First-principles data

BaAg2Al2 in I4/mmm, neutral Ba vacancy, 25-atom cell by MS-B86bl => N(E) within ~0.4 eV of EF 0.534 states/eV per atom
rhombohedral Ba4Pd2Au in No. 166 by PBEsol => volume 32 Å^3/atom
Nb4CrN5 in I4/m, (100) surface, 10.3 Å film by PBEsol => mean nearest-neighbor separation 2.052 Å, distance between the top and bottom atomic planes of the slab 9.630 Å, separation of the closest pair of atoms 1.921 Å
monoclinic LaAu7Zn5 in No. 5, neutral O_{i}, supercell size: 26 atoms by r²SCAN => N(E) within ~0.4 eV of EF 0.300 states/eV per atom
monoclinic PbSiGe16C2 in No. 6 by OFR2 => N(E) within ~0.4 eV of EF 0.150 states/eV per atom
cristobalite-type germanium oxide in No. 92, neutral v_{Ge}, 24-site supercell, μ_O at the O-rich limit by r2SCAN+D3(BJ) => formation energy 6.6 eV
CePd2Al2In6 in C2/m by PET-OMat-S (machine-learned potential) => shear sound speed (polycrystalline) 1.806 km/s, Debye temperature (elastic) 213.9 K
LaZrPd2Sb2, (11-20)-oriented film, approximately 9 Å thick, indexed in the ordered unit cell, with Gd on the outermost La sites by HSE12 => magnetic moment per atom 0.8 μB/atom
tetragonal Ga4Fe4N in No. 139 by PBEsol+DMFT => largest long-lived d-shell local moment in the paramagnetic state 1.061 μ_B, largest instantaneous d-shell magnetic moment 1.954 μ_B, quasiparticle mass renormalisation 2.209
Sr2GaAl7 in P-4m2, neutral Al vacancy (site 4 of 5), 40-atom cell, from the pure elements by PET-OMat-S (machine-learned potential) => formation energy 1.1 eV
orthorhombic MnFe3Co4Ni8 in No. 25, Al_{Ni} (site 6 of 8), with 12.5% aluminum by PBEsol => a 3.456 Å, cell length b 3.564 Å, c-axis length 14.03 Å, mean dopant-site bond length (CN = 12) 2.517 Å, per-atom volume change ΔV/V0 1.427 %
ErPdAsP in P4/nmm by r²SCAN => volume 18 Å^3/atom
hexagonal Mo2GaB in No. 194 by LDA => N(E) within ~0.2 eV of EF 0.525 states/eV per atom
Pt3Ag2 in P-3m1, (10-10) surface, 9.5 Å film by HSE06 => N(E) within ~0.2 eV of EF 0.515 states/eV per atom
(010) monoclinic Ta3Mo surface in No. 11, slab thickness = 9.2 Å by r2SCAN+SOC => N(E) within ~0.2 eV of EF 0.915 states/eV per atom
monoclinic FeNiSe4 in No. 12 by PBEsol+SOC => magnetic moment per atom 0.2 μB/atom
tetragonal TiMn2Al in No. 123 by r²SCAN (remark: doubtful) => a 4.113 Å, c-axis length 3.237 Å
trigonal CaY2Te3 in No. 164 by PBEsol => B0 56 GPa
Mg4CuZn in I422 by PBEsol+D3(BJ) (remark: doubtful) => N(E) within ~0.2 eV of EF 0.314 states/eV per atom
rhombohedral Co3AgCu3 in No. 160 by PET-OMat-S (machine-learned potential) => C44 38.58 GPa, Hill-averaged Poisson ratio 0.343, longitudinal wave speed cL in a polycrystal 4.901 km/s, shear sound speed (polycrystalline) 2.394 km/s, Debye temperature (elastic) 346.4 K
(10-10) hexagonal Nb2CoAl3 surface in No. 194, slab thickness = 13.3 Å by WC => calculated band gap 0.0 eV
monoclinic Cd5B3O9F in No. 8, neutral v_{Cd} (next to 6 O), supercell size: 36 atoms by PBEsol => average outward movement of the atoms coordinating the defect site 0.237 Å, maximum change in position of a host atom 0.598 Å
L12 FePd3, Sb_{Fe}, with 25% antimony by mBEEF => N(E) within ~0.4 eV of EF 0.725 states/eV per atom, electron spin polarization in an energy window around EF -43.00 %, total spin magnetic moment of the cell 13.49 μ_B, largest atomic spin magnetic moment 3.550 μ_B
monoclinic Pd4Cu3In2 in No. 12 by HSE06 => N(E) within ~0.2 eV of EF 0.271 states/eV per atom
orthorhombic Hg4S3Se in No. 31 by PET-OMat-S (machine-learned potential) => Voigt–Reuss–Hill shear modulus 15.33 GPa, Young's modulus (Voigt–Reuss–Hill average) 41.45 GPa, Hill-averaged Poisson ratio 0.352, longitudinal wave speed cL in a polycrystal 3.037 km/s, shear sound speed (polycrystalline) 1.453 km/s, Debye temperature (elastic) 160.3 K
trigonal palladium silicide in No. 157, Al_{Pd} (4-fold site), site fraction 1/18 by r2SCAN+SOC (remark: doubtful: it includes the strain energy of another functional's geometry) => substitution energy 1.2 eV
Fr2NaAlCl6 in Fm-3m, (110) surface, 7.3 Å film by sX-LDA => EA 2.7 eV
ScCuO2, (11-20) film, about 10 Å thick, with Y for the outermost Sc by optPBE-vdW => EA 2.0 eV
monoclinic Zn2SiGeP4 in No. 6 by r²SCAN => a 6.589 Å, cell length b 3.808 Å, c-axis length 6.619 Å, crystal density 3.771 g/cc, mean nearest-neighbor separation 2.265 Å, average distance from Si to its 4 nearest neighbors 2.316 Å
ZrRuCoGa in F-43m, (110) surface, 6.5 Å film by r²SCAN => work function Φ 4.2 eV
tetragonal Hf3MnRu2 in No. 123 by PBEsol => N(E) within ~0.4 eV of EF 0.589 states/eV per atom, electron spin polarization in an energy window around EF -21.81 %, largest atomic spin magnetic moment 0.402 μ_B
CoPtCu in I4mm, (100) surface, 10.6 Å film by r²SCAN => magnetic moment per atom 0.8 μB/atom